GGA-PBEsol predicts that Ta substituting for Th in ThCr2Si2 [I4/mmm] (1 in 5) has a DOS near E_F (about ±0.4 eV) of 0.836 states/eV per atom, a net μ_spin per cell of 0.000 μ_B and a maximum site-projected spin moment of 1.844 μ_B.
PET-OMat-S (machine-learned potential) predicts that the (1 0 1) face of CoTa2 [I4/mcm] (5.8 Å film) has a surface formation energy of 2.6 J/m2.
HSE03 predicts that a sheet of GeSb2Se2Te2 [R3m] (1 layer) has a calculated E_gap of 0.7 eV.
rev-vdW-DF2 predicts that an atomically thin sheet of beta-V2O5 (1 layer) has a cleaving energy of 0.3 J/m2.